Relaxed structures from a DFT study of the etch step *Al + *OH + HCl(g) + H2O(g) → *Al-Cl + H2O(g) + H2O(g) (HCl turning OH into H2O, with H2O as the proton's relay) on AlN(0001), with OH on three in four of the top Al atoms and H2O on the rest

They can include metastable forms, forms that only their symmetry keeps from distorting, and reference structures, such as a clean host or a free molecule. Many lattices were held, and may come from another functional. Learned potentials proposed many of the starting structures, and made any amorphous part.

A slab (48 Al, 1 Cl, 23 H, 48 N and 11 O atoms), relaxed in r2SCAN+rVV10 with the first 57 atoms held:
131
Lattice="10.7517 0 0 -5.3759 9.3113 0 0 0 27.5" pbc="T T F"
H 1.787 0.009 6
H -0.886 1.552 6
H 1.787 3.095 6.001
H 7.163 3.113 6
H 4.49 4.656 6.001
H 1.787 6.216 6.001
H 7.163 6.198 6.001
H -0.886 7.76 6.001
H 1.787 9.302 6.001
N 7.169 0.002 7.023
N 4.48 1.552 7.023
N 9.854 1.552 7.022
N 1.793 3.105 7.023
N 7.169 3.102 7.023
N -0.896 4.656 7.023
N 4.478 4.656 7.023
N -3.583 6.209 7.023
N 1.793 6.206 7.023
N -0.898 7.76 7.023
N 4.48 7.759 7.023
N -3.583 9.31 7.023
Al 3.62 0.064 7.588
Al 0.896 1.552 7.617
Al 6.199 1.552 7.587
Al 3.621 3.04 7.587
Al -1.755 3.167 7.588
Al 0.823 4.656 7.587
Al 6.272 4.655 7.617
Al -1.755 6.144 7.587
Al 3.62 6.271 7.587
Al 0.896 7.76 7.617
Al 6.199 7.759 7.587
Al 3.621 9.248 7.588
N 3.584 0 9.482
N 8.96 0 9.482
N 0.896 1.552 9.482
N 6.272 1.552 9.482
N -1.792 3.104 9.482
N 3.584 3.104 9.482
N 0.896 4.656 9.482
N 6.272 4.656 9.482
N -1.792 6.207 9.482
N 3.584 6.207 9.482
N -4.48 7.759 9.482
N 0.896 7.759 9.482
Al 1.792 0 10.071
Al 7.168 0 10.071
Al -0.896 1.552 10.071
Al 4.48 1.552 10.071
Al 1.792 3.104 10.071
Al 7.168 3.104 10.071
Al -0.896 4.656 10.071
Al 4.48 4.656 10.071
Al -3.584 6.207 10.071
Al 1.792 6.207 10.071
Al -0.896 7.759 10.071
Al 4.48 7.759 10.071
N 1.781 0.013 11.944
N 4.487 1.553 11.948
N 9.845 1.56 11.945
N -3.578 6.198 11.945
N 4.485 7.753 11.941
N 1.797 3.104 11.956
N 7.162 3.111 11.951
N -0.885 4.65 11.962
N 4.482 4.657 11.953
N 1.788 6.209 11.96
N -0.897 7.761 11.955
N 1.791 9.302 11.95
Al 3.576 0.012 12.542
Al -4.475 7.752 12.54
Al 3.593 9.304 12.547
Al 0.878 1.566 12.561
Al 6.279 1.553 12.565
Al 3.594 3.102 12.578
Al 8.947 3.109 12.58
Al 0.908 4.652 12.59
Al 6.268 4.658 12.586
Al -1.789 6.198 12.56
Al 3.587 6.209 12.575
Al 0.894 7.757 12.571
N 3.551 0.012 14.42
N 6.295 1.534 14.442
N 0.847 1.567 14.432
N -1.773 6.197 14.444
N -4.454 7.754 14.406
N 3.596 9.289 14.414
N 3.611 3.086 14.457
N 8.932 3.123 14.47
N 0.924 4.644 14.495
N 6.265 4.676 14.461
N 3.585 6.223 14.452
N 0.873 7.763 14.465
Al 1.756 0.014 14.961
Al -0.925 7.77 14.983
Al 1.813 9.3 14.995
Al 4.501 1.528 15.064
Al 9.804 1.55 15.058
Al 1.817 3.064 15.081
Al 7.13 3.115 15.11
Al -0.884 4.647 15.051
Al 4.471 4.664 15.086
Al -3.577 6.216 15.062
Al 1.81 6.216 15.087
Al 4.515 7.759 15.052
O 1.55 0.11 16.79
O 4.574 1.118 16.784
O 9.47 1.388 16.777
O 1.87 2.663 16.793
O 6.862 3.084 16.831
O 4.405 4.653 16.831
O 1.934 6.424 16.834
O -3.465 6.459 16.806
O -1.123 7.921 16.808
O 4.739 7.9 16.795
O 2.042 9.117 16.818
H 1.587 1.103 17.034
H -1.063 8.934 17.025
H -4.707 8.988 17.03
H 8.263 0.328 17.056
H -1.986 7.51 17.091
H 2.119 8.15 17.074
H 6.193 3.695 17.175
Cl -0.826 4.657 17.236
H 3.774 5.271 17.225
H 5.222 7.151 17.174
H 5.316 1.531 17.251
H 9.407 2.193 17.305
H 2.622 3.007 17.292
H -3.2 5.687 17.321
H 1.205 6.073 17.362

A slab (48 Al, 1 Cl, 23 H, 48 N and 11 O atoms), relaxed in r2SCAN+rVV10 with the first 57 atoms held:
131
Lattice="10.7517 0 0 -5.3759 9.3113 0 0 0 27.5" pbc="T T F"
H 1.787 0.009 6
H -0.886 1.552 6
H 1.787 3.095 6.001
H 7.163 3.113 6
H 4.49 4.656 6.001
H 1.787 6.216 6.001
H 7.163 6.198 6.001
H -0.886 7.76 6.001
H 1.787 9.302 6.001
N 7.169 0.002 7.023
N 4.48 1.552 7.023
N 9.854 1.552 7.022
N 1.793 3.105 7.023
N 7.169 3.102 7.023
N -0.896 4.656 7.023
N 4.478 4.656 7.023
N -3.583 6.209 7.023
N 1.793 6.206 7.023
N -0.898 7.76 7.023
N 4.48 7.759 7.023
N -3.583 9.31 7.023
Al 3.62 0.064 7.588
Al 0.896 1.552 7.617
Al 6.199 1.552 7.587
Al 3.621 3.04 7.587
Al -1.755 3.167 7.588
Al 0.823 4.656 7.587
Al 6.272 4.655 7.617
Al -1.755 6.144 7.587
Al 3.62 6.271 7.587
Al 0.896 7.76 7.617
Al 6.199 7.759 7.587
Al 3.621 9.248 7.588
N 3.584 0 9.482
N 8.96 0 9.482
N 0.896 1.552 9.482
N 6.272 1.552 9.482
N -1.792 3.104 9.482
N 3.584 3.104 9.482
N 0.896 4.656 9.482
N 6.272 4.656 9.482
N -1.792 6.207 9.482
N 3.584 6.207 9.482
N -4.48 7.759 9.482
N 0.896 7.759 9.482
Al 1.792 0 10.071
Al 7.168 0 10.071
Al -0.896 1.552 10.071
Al 4.48 1.552 10.071
Al 1.792 3.104 10.071
Al 7.168 3.104 10.071
Al -0.896 4.656 10.071
Al 4.48 4.656 10.071
Al -3.584 6.207 10.071
Al 1.792 6.207 10.071
Al -0.896 7.759 10.071
Al 4.48 7.759 10.071
N 1.787 0.009 11.949
N 9.848 1.561 11.944
N 7.165 3.108 11.95
N 4.482 4.655 11.946
N -3.577 6.196 11.95
N 4.488 7.754 11.939
N 1.793 9.302 11.945
N 4.48 1.549 11.955
N 1.79 3.107 11.955
N -0.888 4.66 11.969
N 1.79 6.206 11.954
N -0.901 7.761 11.957
Al 6.279 1.55 12.547
Al -4.474 7.749 12.548
Al 3.596 9.304 12.542
Al 3.577 0.002 12.565
Al 0.882 1.562 12.56
Al 3.586 3.108 12.564
Al 8.954 3.112 12.577
Al 0.904 4.657 12.596
Al 6.266 4.656 12.58
Al -1.791 6.208 12.588
Al 3.589 6.208 12.565
Al 0.892 7.753 12.564
N 6.283 1.53 14.426
N 0.856 1.559 14.428
N 3.593 3.096 14.442
N 3.596 6.214 14.433
N -4.454 7.747 14.414
N 0.886 7.761 14.436
N 3.599 9.293 14.408
N 3.558 0.015 14.463
N 8.941 3.123 14.465
N 0.92 4.655 14.508
N 6.258 4.652 14.453
N -1.783 6.217 14.487
Al 1.754 0.004 14.983
Al 4.488 1.554 14.998
Al 1.815 9.295 14.972
Al 9.817 1.547 15.053
Al 1.802 3.065 15.077
Al 7.139 3.099 15.073
Al -0.891 4.657 15.075
Al 4.466 4.658 15.079
Al 1.818 6.238 15.076
Al 7.158 6.193 15.079
Al -0.895 7.781 15.074
Al 4.507 7.756 15.052
O 1.526 0.106 16.806
O 4.7 1.368 16.82
O 9.561 1.374 16.781
O 1.88 2.664 16.785
O 6.826 2.88 16.792
O 4.201 4.63 16.81
O 6.962 6.096 16.819
O 1.884 6.594 16.805
O 4.731 7.893 16.797
O -0.852 8.076 16.81
O 2.032 9.174 16.8
H 8.258 0.36 17.041
H 2.099 8.178 17.019
H -4.752 9.017 17.029
H 4.726 0.382 17.059
H 1.578 1.093 17.052
H 5.54 1.868 17.083
H 5.287 7.165 17.123
H -1.167 2.181 17.31
H 2.569 3.114 17.292
Cl -0.916 4.634 17.252
H 2.568 6.084 17.264
H -0.305 7.48 17.338
H 7.058 3.618 17.367
H 4.955 4.84 17.368
H -3.067 6.403 17.375

A slab (48 Al, 1 Cl, 23 H, 48 N and 11 O atoms), relaxed in r2SCAN+rVV10 with the first 57 atoms held:
131
Lattice="10.7517 0 0 -5.3759 9.3113 0 0 0 27.5" pbc="T T F"
H 1.787 0.009 6
H -0.886 1.552 6
H 1.787 3.095 6.001
H 7.163 3.113 6
H 4.49 4.656 6.001
H 1.787 6.216 6.001
H 7.163 6.198 6.001
H -0.886 7.76 6.001
H 1.787 9.302 6.001
N 7.169 0.002 7.023
N 4.48 1.552 7.023
N 9.854 1.552 7.022
N 1.793 3.105 7.023
N 7.169 3.102 7.023
N -0.896 4.656 7.023
N 4.478 4.656 7.023
N -3.583 6.209 7.023
N 1.793 6.206 7.023
N -0.898 7.76 7.023
N 4.48 7.759 7.023
N -3.583 9.31 7.023
Al 3.62 0.064 7.588
Al 0.896 1.552 7.617
Al 6.199 1.552 7.587
Al 3.621 3.04 7.587
Al -1.755 3.167 7.588
Al 0.823 4.656 7.587
Al 6.272 4.655 7.617
Al -1.755 6.144 7.587
Al 3.62 6.271 7.587
Al 0.896 7.76 7.617
Al 6.199 7.759 7.587
Al 3.621 9.248 7.588
N 3.584 0 9.482
N 8.96 0 9.482
N 0.896 1.552 9.482
N 6.272 1.552 9.482
N -1.792 3.104 9.482
N 3.584 3.104 9.482
N 0.896 4.656 9.482
N 6.272 4.656 9.482
N -1.792 6.207 9.482
N 3.584 6.207 9.482
N -4.48 7.759 9.482
N 0.896 7.759 9.482
Al 1.792 0 10.071
Al 7.168 0 10.071
Al -0.896 1.552 10.071
Al 4.48 1.552 10.071
Al 1.792 3.104 10.071
Al 7.168 3.104 10.071
Al -0.896 4.656 10.071
Al 4.48 4.656 10.071
Al -3.584 6.207 10.071
Al 1.792 6.207 10.071
Al -0.896 7.759 10.071
Al 4.48 7.759 10.071
N 1.784 0.01 11.948
N 4.48 1.549 11.945
N -0.898 1.558 11.948
N 4.489 4.654 11.948
N -0.901 7.756 11.947
N 4.488 7.752 11.939
N 1.791 9.302 11.94
N 1.786 3.105 11.962
N 7.171 3.114 11.952
N -0.892 4.657 11.97
N 1.79 6.206 11.952
N 7.169 6.203 11.957
Al 6.28 1.553 12.531
Al 3.588 3.106 12.546
Al 3.595 9.302 12.539
Al 0.884 1.552 12.578
Al -1.793 3.105 12.587
Al 0.898 4.663 12.589
Al 6.273 4.659 12.592
Al -1.795 6.208 12.586
Al 3.59 6.208 12.564
Al -4.476 7.76 12.57
Al 0.888 7.753 12.556
Al -1.801 9.308 12.552
N 3.572 0.008 14.428
N 6.284 1.541 14.4
N 3.593 3.09 14.424
N 3.593 6.202 14.431
N -4.464 7.774 14.438
N 0.88 7.76 14.426
N 3.589 9.292 14.397
N 0.869 1.565 14.464
N 8.955 3.106 14.482
N 0.913 4.664 14.506
N 6.269 4.654 14.481
N -1.787 6.215 14.478
Al 1.806 9.299 14.948
Al 4.495 1.54 14.959
Al 1.803 3.09 15.005
Al 1.783 0.012 15.064
Al 9.824 1.527 15.083
Al 7.155 3.092 15.079
Al -0.9 4.661 15.081
Al 4.469 4.656 15.066
Al -3.593 6.228 15.097
Al 1.817 6.247 15.07
Al -0.903 7.783 15.064
Al 4.496 7.755 15.07
O 1.825 0.342 16.802
O 4.736 1.41 16.791
O 9.586 1.388 16.82
O 2.03 2.901 16.822
O 6.924 2.853 16.807
O 4.161 4.453 16.791
O 7.017 6.396 16.826
O 1.86 6.611 16.799
O 4.546 7.774 16.808
O -0.875 8.134 16.797
O 1.985 9.165 16.778
H 8.226 0.304 17.024
H 4.751 0.422 17.028
H 5.608 1.871 17.035
H 2.023 8.152 16.978
H 2.027 1.905 17.054
H 2.876 3.357 17.104
Cl -0.941 4.718 17.248
H 5.374 7.417 17.163
H 10.22 0.8 17.253
H 2.623 6.231 17.256
H -3.094 8.997 17.341
H 7.709 2.79 17.363
H 4.808 4.796 17.416
H -3.102 5.918 17.374
H -0.43 7.495 17.366

A slab (48 Al, 1 Cl, 23 H, 48 N and 11 O atoms), relaxed in r2SCAN+rVV10 with the first 57 atoms held:
131
Lattice="10.7517 0 0 -5.3759 9.3113 0 0 0 27.5" pbc="T T F"
H 1.787 0.009 6
H -0.886 1.552 6
H 1.787 3.095 6.001
H 7.163 3.113 6
H 4.49 4.656 6.001
H 1.787 6.216 6.001
H 7.163 6.198 6.001
H -0.886 7.76 6.001
H 1.787 9.302 6.001
N 7.169 0.002 7.023
N 4.48 1.552 7.023
N 9.854 1.552 7.022
N 1.793 3.105 7.023
N 7.169 3.102 7.023
N -0.896 4.656 7.023
N 4.478 4.656 7.023
N -3.583 6.209 7.023
N 1.793 6.206 7.023
N -0.898 7.76 7.023
N 4.48 7.759 7.023
N -3.583 9.31 7.023
Al 3.62 0.064 7.588
Al 0.896 1.552 7.617
Al 6.199 1.552 7.587
Al 3.621 3.04 7.587
Al -1.755 3.167 7.588
Al 0.823 4.656 7.587
Al 6.272 4.655 7.617
Al -1.755 6.144 7.587
Al 3.62 6.271 7.587
Al 0.896 7.76 7.617
Al 6.199 7.759 7.587
Al 3.621 9.248 7.588
N 3.584 0 9.482
N 8.96 0 9.482
N 0.896 1.552 9.482
N 6.272 1.552 9.482
N -1.792 3.104 9.482
N 3.584 3.104 9.482
N 0.896 4.656 9.482
N 6.272 4.656 9.482
N -1.792 6.207 9.482
N 3.584 6.207 9.482
N -4.48 7.759 9.482
N 0.896 7.759 9.482
Al 1.792 0 10.071
Al 7.168 0 10.071
Al -0.896 1.552 10.071
Al 4.48 1.552 10.071
Al 1.792 3.104 10.071
Al 7.168 3.104 10.071
Al -0.896 4.656 10.071
Al 4.48 4.656 10.071
Al -3.584 6.207 10.071
Al 1.792 6.207 10.071
Al -0.896 7.759 10.071
Al 4.48 7.759 10.071
N 1.781 0.013 11.945
N 4.487 1.553 11.949
N 9.845 1.56 11.946
N -3.578 6.198 11.944
N 4.485 7.753 11.941
N 1.797 3.104 11.956
N 7.162 3.111 11.952
N -0.885 4.65 11.961
N 4.481 4.657 11.953
N 1.788 6.21 11.96
N -0.897 7.761 11.955
N 1.791 9.302 11.951
Al 3.576 0.012 12.543
Al -4.475 7.752 12.54
Al 3.593 9.303 12.547
Al 0.877 1.566 12.561
Al 6.279 1.553 12.565
Al 3.594 3.102 12.578
Al 8.947 3.109 12.579
Al 0.907 4.651 12.589
Al 6.267 4.659 12.586
Al -1.789 6.198 12.56
Al 3.586 6.209 12.574
Al 0.894 7.757 12.573
N 3.551 0.012 14.421
N 6.295 1.535 14.443
N 0.847 1.566 14.432
N -1.773 6.197 14.444
N 3.584 6.223 14.449
N -4.455 7.754 14.405
N 3.596 9.289 14.413
N 3.61 3.086 14.458
N 8.932 3.123 14.469
N 0.923 4.644 14.494
N 6.264 4.677 14.461
N 0.873 7.763 14.468
Al 1.755 0.013 14.96
Al -0.926 7.77 14.984
Al 4.513 7.758 15.048
Al 1.813 9.301 14.997
Al 4.5 1.529 15.065
Al 9.804 1.551 15.055
Al 1.816 3.064 15.081
Al 7.13 3.116 15.11
Al -0.884 4.647 15.05
Al 4.471 4.665 15.086
Al -3.577 6.216 15.061
Al 1.81 6.214 15.089
O 1.548 0.107 16.789
O 4.568 1.12 16.785
O 9.471 1.392 16.778
O 1.87 2.661 16.793
O 6.87 3.091 16.832
O 4.412 4.662 16.831
O 1.946 6.408 16.835
O -3.459 6.46 16.805
O -1.135 7.915 16.809
O 4.732 7.902 16.791
O 2.056 9.142 16.82
H 8.28 0.371 17.039
H 1.584 1.099 17.033
H -1.078 8.924 17.033
H -4.707 8.981 17.028
H -1.999 7.497 17.085
H 2.152 8.187 17.091
H 6.192 3.693 17.175
Cl -0.826 4.654 17.235
H 3.761 5.259 17.224
H 5.202 7.147 17.174
H 5.308 1.532 17.256
H 9.4 2.202 17.299
H 2.625 2.998 17.29
H -3.203 5.683 17.318
H 1.219 6.062 17.367

A slab (48 Al, 1 Cl, 23 H, 48 N and 11 O atoms), relaxed in r2SCAN+rVV10 with the first 57 atoms held:
131
Lattice="10.7517 0 0 -5.3759 9.3113 0 0 0 27.5" pbc="T T F"
H 1.787 0.009 6
H -0.886 1.552 6
H 1.787 3.095 6.001
H 7.163 3.113 6
H 4.49 4.656 6.001
H 1.787 6.216 6.001
H 7.163 6.198 6.001
H -0.886 7.76 6.001
H 1.787 9.302 6.001
N 7.169 0.002 7.023
N 4.48 1.552 7.023
N 9.854 1.552 7.022
N 1.793 3.105 7.023
N 7.169 3.102 7.023
N -0.896 4.656 7.023
N 4.478 4.656 7.023
N -3.583 6.209 7.023
N 1.793 6.206 7.023
N -0.898 7.76 7.023
N 4.48 7.759 7.023
N -3.583 9.31 7.023
Al 3.62 0.064 7.588
Al 0.896 1.552 7.617
Al 6.199 1.552 7.587
Al 3.621 3.04 7.587
Al -1.755 3.167 7.588
Al 0.823 4.656 7.587
Al 6.272 4.655 7.617
Al -1.755 6.144 7.587
Al 3.62 6.271 7.587
Al 0.896 7.76 7.617
Al 6.199 7.759 7.587
Al 3.621 9.248 7.588
N 3.584 0 9.482
N 8.96 0 9.482
N 0.896 1.552 9.482
N 6.272 1.552 9.482
N -1.792 3.104 9.482
N 3.584 3.104 9.482
N 0.896 4.656 9.482
N 6.272 4.656 9.482
N -1.792 6.207 9.482
N 3.584 6.207 9.482
N -4.48 7.759 9.482
N 0.896 7.759 9.482
Al 1.792 0 10.071
Al 7.168 0 10.071
Al -0.896 1.552 10.071
Al 4.48 1.552 10.071
Al 1.792 3.104 10.071
Al 7.168 3.104 10.071
Al -0.896 4.656 10.071
Al 4.48 4.656 10.071
Al -3.584 6.207 10.071
Al 1.792 6.207 10.071
Al -0.896 7.759 10.071
Al 4.48 7.759 10.071
N 1.782 0.01 11.943
N 9.847 1.557 11.944
N -3.579 6.197 11.945
N 4.482 7.755 11.941
N 4.485 1.554 11.951
N 1.796 3.107 11.957
N 7.164 3.109 11.952
N -0.883 4.652 11.96
N 4.483 4.654 11.951
N 1.787 6.212 11.961
N -0.897 7.76 11.955
N 1.789 9.304 11.954
Al 3.576 0.011 12.542
Al 6.275 7.75 12.541
Al 0.88 1.564 12.555
Al 6.277 1.555 12.568
Al 3.591 3.103 12.581
Al 8.953 3.109 12.574
Al 0.907 4.655 12.595
Al 6.269 4.656 12.584
Al -1.789 6.197 12.562
Al 3.588 6.207 12.568
Al 0.892 7.758 12.576
Al 3.59 9.305 12.552
N 3.55 0.01 14.419
N 0.856 1.562 14.422
N -1.775 6.195 14.444
N 3.591 6.215 14.437
N -4.462 7.75 14.406
N 3.59 9.294 14.423
N 6.288 1.544 14.45
N 3.603 3.091 14.466
N 8.946 3.12 14.456
N 0.926 4.654 14.503
N 6.269 4.667 14.461
N 0.868 7.769 14.473
Al 1.754 0.007 14.955
Al -0.931 7.767 14.989
Al 1.808 9.31 15.008
Al 4.489 1.528 15.067
Al 9.818 1.551 15.052
Al 1.808 3.064 15.083
Al 7.151 3.116 15.091
Al -0.883 4.648 15.065
Al 4.476 4.668 15.079
Al -3.58 6.212 15.064
Al 1.816 6.23 15.085
Al 4.503 7.754 15.053
O 1.528 0.052 16.782
O 4.544 1.138 16.786
O 9.548 1.416 16.781
O 1.795 2.651 16.791
O 6.889 3.162 16.824
O 4.349 4.791 16.821
O -3.452 6.437 16.808
O 1.942 6.568 16.811
O -1.18 7.885 16.806
O 4.724 7.901 16.8
O 2.008 9.093 16.828
H 2.038 8.06 17.009
H -4.722 8.881 17.008
H 8.238 0.203 17.113
H 1.533 1.025 17.052
H -2.038 7.43 17.069
H -1.144 8.867 17.062
Cl -0.866 4.617 17.24
H 5.01 7.068 17.203
H 5.266 1.558 17.273
H -0.887 2.149 17.325
H 5.047 4.326 17.3
H -3.24 5.631 17.296
H 2.652 6.087 17.263
H 7.608 2.847 17.38
H 2.437 3.083 17.364

A slab (48 Al, 1 Cl, 23 H, 48 N and 11 O atoms), relaxed in r2SCAN+rVV10 with the first 57 atoms held:
131
Lattice="10.7517 0 0 -5.3759 9.3113 0 0 0 27.5" pbc="T T F"
H 1.787 0.009 6
H -0.886 1.552 6
H 1.787 3.095 6.001
H 7.163 3.113 6
H 4.49 4.656 6.001
H 1.787 6.216 6.001
H 7.163 6.198 6.001
H -0.886 7.76 6.001
H 1.787 9.302 6.001
N 7.169 0.002 7.023
N 4.48 1.552 7.023
N 9.854 1.552 7.022
N 1.793 3.105 7.023
N 7.169 3.102 7.023
N -0.896 4.656 7.023
N 4.478 4.656 7.023
N -3.583 6.209 7.023
N 1.793 6.206 7.023
N -0.898 7.76 7.023
N 4.48 7.759 7.023
N -3.583 9.31 7.023
Al 3.62 0.064 7.588
Al 0.896 1.552 7.617
Al 6.199 1.552 7.587
Al 3.621 3.04 7.587
Al -1.755 3.167 7.588
Al 0.823 4.656 7.587
Al 6.272 4.655 7.617
Al -1.755 6.144 7.587
Al 3.62 6.271 7.587
Al 0.896 7.76 7.617
Al 6.199 7.759 7.587
Al 3.621 9.248 7.588
N 3.584 0 9.482
N 8.96 0 9.482
N 0.896 1.552 9.482
N 6.272 1.552 9.482
N -1.792 3.104 9.482
N 3.584 3.104 9.482
N 0.896 4.656 9.482
N 6.272 4.656 9.482
N -1.792 6.207 9.482
N 3.584 6.207 9.482
N -4.48 7.759 9.482
N 0.896 7.759 9.482
Al 1.792 0 10.071
Al 7.168 0 10.071
Al -0.896 1.552 10.071
Al 4.48 1.552 10.071
Al 1.792 3.104 10.071
Al 7.168 3.104 10.071
Al -0.896 4.656 10.071
Al 4.48 4.656 10.071
Al -3.584 6.207 10.071
Al 1.792 6.207 10.071
Al -0.896 7.759 10.071
Al 4.48 7.759 10.071
N 7.173 0.007 11.941
N -0.894 1.564 11.941
N 1.787 3.095 11.941
N 4.491 4.646 11.947
N 4.486 7.778 11.937
N -3.583 9.307 11.941
N 4.473 1.554 11.958
N 7.162 3.11 11.95
N -0.896 4.653 11.956
N 1.794 6.207 11.979
N 7.174 6.193 11.964
N -0.911 7.752 11.959
Al 3.633 6.213 12.506
Al 0.879 7.791 12.507
Al 3.572 0.007 12.572
Al 8.974 0.026 12.579
Al 0.892 1.543 12.569
Al 6.27 1.56 12.558
Al 3.565 3.105 12.592
Al 8.953 3.103 12.583
Al 0.881 4.616 12.558
Al 6.273 4.649 12.603
Al -1.791 6.182 12.615
Al -4.475 7.755 12.556
N 0.905 1.511 14.41
N 6.277 1.539 14.431
N 8.926 3.118 14.445
N 3.616 6.231 14.382
N 6.253 7.74 14.418
N 0.89 7.772 14.389
N 8.974 0.048 14.454
N 3.543 3.11 14.463
N 6.253 4.648 14.499
N 0.932 4.671 14.459
N -1.768 6.168 14.529
N -1.795 9.309 14.465
Al 1.824 6.225 14.616
Al 7.183 0.008 15.02
Al 4.49 1.573 15.041
Al -0.901 7.759 15.007
Al 4.471 7.79 15.035
Al -3.617 9.286 15.027
Al 7.16 3.089 15.059
Al 4.44 4.659 15.083
Al 7.145 6.221 15.104
Al -0.84 1.641 15.168
Al 1.73 3.036 15.21
Al -0.838 4.558 15.214
O 0.036 3.108 16.187
O 1.527 0.093 16.763
O 4.655 1.711 16.79
O 7.232 2.849 16.816
O 4.157 4.946 16.778
O -3.764 6.569 16.807
O 4.128 7.861 16.774
O -0.628 7.975 16.803
O 1.608 9.064 16.785
O 2.316 2.488 16.931
O 9.445 1.141 16.975
H 0.31 8.438 16.977
H 9.502 0.147 17.125
H 1.941 1.558 17.117
H 5.534 1.953 17.123
H 3.319 2.334 17.06
H 0.031 3.086 17.148
H 2.326 8.487 17.105
H 8.536 1.463 17.182
H -3.827 8.546 17.217
H 4.409 7.064 17.251
H -0.759 7.17 17.349
H 7.575 3.563 17.366
H 4.466 4.318 17.435
H -3.206 6.099 17.433
Cl -1.153 5.167 17.517
